First-principles data

formula & space group & system & functional & remark & formation energy [eV] \\
\hline
CdZn₃S₂Se₂ & Pm & neutral missing Se atom (v_Se) (next to 4 Zn), 32-atom cell, from the pure elements & r2SCAN & - & 3.9 \\
HfZr₃Sb₂P₂ & P3m1 & neutral missing Zr atom (v_Zr) (site 1 of 3), 32-atom cell, from the pure elements & MS-PBEl & doubtful: it includes the strain energy of another functional's geometry & 3.8 \\
ordered In₀.₅Al₀.₅P & P-4m2 & neutral P-on-In antisite (P_In), 32-atom cell, from the pure elements & PET-OMAD-S (machine-learned potential) & - & 1.8 \\
B1 PbS & - & neutral native Pb interstitial (Pbᵢ), 32-atom cell, Pb-rich & MACE-MPA-0 (machine-learned potential) & - & 2.3 \\
MgHg2Zn5S8 & P3m1 & neutral S vacancy (site 8 of 8), 48-atom cell, from the pure elements & LDA & doubtful: it includes the strain energy of another functional's geometry & 4.2 \\
gold tin antimonide (AuSn₄Sb₃) & Pmn2₁ & neutral Sn-on-Au antisite (Sn_Au), 32-atom cell, from the pure elements & r2SCAN & doubtful: it includes the strain energy of another functional's geometry & 1.3 \\
InGa7As2Sb6 & P1 & neutral Sb vacancy (site 1 of 6), 32-atom cell, from the pure elements & PBEsol & - & 2.5 \\
beta-LiSn & I4₁/amd & neutral missing Sn atom (v_Sn) (site 2 of 2), 24-atom cell, Li-rich & PBEsol & - & 0.1 \\
zirconium titanium molybdenum carbide (Zr₃TiMoC₅) & Cm & neutral missing C atom (v_C) (site 5 of 5), 30-atom cell, from the pure elements & PBEsol & - & -0.6 \\
InAlPAs & P-4m2 & neutral Al-on-As antisite (Al_As), 32-atom cell, from the pure elements & rev-vdW-DF2 & - & 2.5 \\
TaPt₂S₃Se₃ & P3m1 & neutral missing Ta atom (v_Ta), 36-atom cell, from the pure elements & rVV10 & - & 2.7 \\
tin germanide (SnGe₅) & P2₁ & neutral missing Ge atom (v_Ge) (site 4 of 5), 24-atom cell, Sn-rich & TPSS & doubtful: it includes the strain energy of another functional's geometry & 1.8 \\
intermetallic Ca₃Mg₇Ag₄ & C2/m & neutral missing Mg atom (v_Mg) (site 3 of 4), 42-atom cell, from the pure elements & PBEsol & - & 1.1 \\
intermetallic Mg₂ZrPt₉ & P4/mmm & neutral missing Mg atom (v_Mg), 24-atom cell, from the pure elements & LDA & doubtful: it includes the strain energy of another functional's geometry & 3.9 \\
intermetallic Mg₃ScZn₈ & P3m1 & neutral missing Zn atom (v_Zn) (site 3 of 4), 36-atom cell, from the pure elements & PBEsol & doubtful & 1.0 \\
In2PSb & P-3m1 & neutral Sb vacancy (site 1 of 2), 36-atom cell, from the pure elements & r²SCAN+SOC & - & 0.2 \\